{"compound": "reaction cymene* → cyclo[C(C(CH3)2)CHCHC(CH3)CHCH]* + H* on Ru(10-11)", "system": "cymene: p-cymene", "method": "RPBE//rev-vdW-DF2", "remark": "not checked against measurements", "reaction energy at infinite separation of the adsorbed species [eV]": -0.27}
{"compound": "reaction Mo(N(CH3)2)* → Mo(CH3NCH2)* + H* on Mo(321)", "method": "RPBE//rev-vdW-DF2", "remark": "this method puts whole depositions too far uphill", "reaction energy at infinite separation of the adsorbed species [eV]": -0.66}
{"compound": "Al(C2H5)3F(a) → Al(C2H5)3(a) + F(a) on IrAl(110)-Al/Ir", "method": "RPBE//rev-vdW-DF2", "remark": "this method puts whole depositions too far uphill; a bond is so stretched that an adsorbate may be little more than its pieces", "reaction energy at infinite separation of the adsorbed species [eV]": 0.18}
{"compound": "a-SiO2 slab with 4.1 surface OH per nm²", "system": "reaction Ru(tmm)(CO)3 → Ru(tmm)(CO)2* + CO (Ru(tmm)(CO)3 = tricarbonyl(trimethylenemethane)ruthenium) at a full inhibitor layer of trimethoxy(propyl)silane (bound by Si(nPr)(OMe)3 + H* → SiC5H13O2* + CH4O; 2.8 per nm²), less one molecule per cell,, 1.45 nm² supercell", "method": "r2SCAN+rVV10", "remark": "not checked against measurements; one patch of a glass that a learned potential made; the separated products may be too high; the slab has a lower form", "reaction energy to the fully separated products, referenced to the separated reactants [eV]": 0.73}
{"compound": "otherwise uncovered silicon (001) surface with 2×1 periodicity", "system": "reaction CH2CH(CH3)2* → H* + CH2C(CH3)2(g) (β-hydride elimination; the group's β H atom goes to a surface Si atom that is two bonds from its site) at the two atoms of one dimer (Si-CH2CH(CH3)2 and Si-H), 2.36 nm² surface cell", "method": "HSE06-D3(BJ)//r2SCAN+rVV10", "remark": "not checked against measurements; a state with two lone dangling bonds may have a lower, spin-polarized form", "energy of reaction to the separated products [eV]": 1.91, "reaction energy, final state = products on the surface before desorption [eV]": 0.95, "desorption energy of the gaseous product [eV]": 0.96}
{"compound": "the reaction CH3C(O)NCH* + O* → CH3C(O)NC* + OH* on Co(0001)", "method": "r2SCAN+rVV10//rev-vdW-DF2", "remark": "not checked against measurements", "reaction energy at infinite separation of the adsorbed species [eV]": -0.01}
{"compound": "amorphous Ta2O5 surface with 4.7 OH groups per nm² after bis(ethylcyclopentadienyl)ruthenium reacts with O-H* to form O-Ru(EtCp)* and release ethylcyclopentadiene", "system": "reaction Ru(EtCp)* + H2 → RuH* + EtCpH, 1.27 nm² supercell", "method": "ωB97M-V//r2SCAN+rVV10", "remark": "not checked against measurements; a structure isn't fully relaxed; one patch of a glass that a learned potential made; other bonds change too; the slab has a lower form", "reaction energy to the fully separated products, referenced to the separated reactants [eV]": 4.09, "desorption energy of the gaseous by-product [eV]": 3.69}
{"compound": "bare C54-TiSi2(001)", "system": "reaction [C2H3O2]* + Hf(NMe2)4 → NMe2* + [C2H3O2]Hf(NMe2)3* (Hf(NMe2)4 = tetrakis(dimethylamido)hafnium) at a full inhibitor layer of acetic acid (bound by AcOH → C2H3O2* + H*; 3.2 per nm²), less one molecule per cell,, 1.57 nm² cell", "method": "optB88-vdW//r2SCAN+rVV10", "remark": "not checked against measurements; the slab has a lower form", "reaction energy before product desorption, relative to the separated reactants [eV]": -1.31}
{"compound": "cyclo[C(CH3)(SiCl3)CHCHCHCH]* → cyclo[C(CH3)(SiCl2)CHCHCHCH]* + Cl* on Si-terminated PtSi(011) (b < a < c)", "method": "rev-vdW-DF2", "remark": "not checked against measurements", "reaction energy at infinite separation of the adsorbed species [eV]": -1.39}
{"compound": "the reaction C2H6* → C2H5* + H* on Si-terminated ZrSi2(021) (axes c < a < b)", "method": "optB88-vdW//rev-vdW-DF2", "remark": "not checked against measurements", "reaction energy at infinite separation of the adsorbed species [eV]": -0.71}
{"compound": "the reaction TiI4* + AlI3* → AlI4* + TiI3* on Al-terminated Al3Ti(110)", "method": "optB88-vdW//rev-vdW-DF2", "remark": "this method puts whole depositions too far uphill; a pose with a barely broken bond is lower", "reaction energy at infinite separation of the adsorbed species [eV]": 0.83}
{"compound": "dissociation of adsorbed COH to adsorbed CO and H on Sc/Si-terminated ScSi(010) (unit cell with c < a < b)", "method": "optB88-vdW//rev-vdW-DF2", "remark": "not checked against measurements; the program warned about an electronic state", "reaction energy at infinite separation of the adsorbed species [eV]": -1.46}
{"compound": "amorphous Al2O3 with 7.2 OH per nm²", "system": "reaction O-H* + Hf(NMe2)4 → O-Hf(NMe2)3* + HNMe2 (Hf(NMe2)4 = tetrakis(dimethylamido)hafnium) at a full inhibitor layer of ethanol (bound by EtOH + OH* → C2H5O* + H2O; 5.4 per nm²), 1.11 nm² cell", "method": "ωB97M-V//r2SCAN+rVV10", "remark": "not checked against measurements; a surface atom is drawn up, over an unknown barrier; one patch of a glass that a learned potential made; the slab has a lower form", "reaction energy before product desorption, relative to the separated reactants [eV]": -0.65, "reaction energy to the fully separated products, referenced to the separated reactants [eV]": -0.12}
{"compound": "clean (111) surface of copper", "system": "reaction triazole → C2H3N3* (with its ring open; triazole = 1,2,4-triazole), 0.88 nm² supercell", "method": "RPBE//r2SCAN+rVV10", "remark": "not checked against measurements", "reaction energy before product desorption, relative to the separated reactants, with the surface annealed [eV]": 0.32}
{"compound": "hydroxylated rutile SnO2(110) with 4.7 terminal OH and 4.7 μ-OH per nm²", "system": "reaction O-Sn(NMe2)3* + H2O → O-Sn(NMe2)2(OH)* + HNMe2 (co-reactant's ligand exchange; following O-H* + Sn(NMe2)4 → O-Sn(NMe2)3* + HNMe2; the grafted Sn is bonded to one O and one OH of the surface), 1.29 nm² surface cell", "method": "r2SCAN+rVV10", "remark": "not checked against measurements; other bonds change too; sensitive to the slab's thickness", "reaction energy with both reactants and products at infinite separation [eV]": -0.90}
{"compound": "loss of one O atom from adsorbed CHCO to the W(110) surface, leaving CHC* and O*", "method": "rev-vdW-DF2", "remark": "not checked against measurements", "reaction energy at infinite separation of the adsorbed species [eV]": -2.06}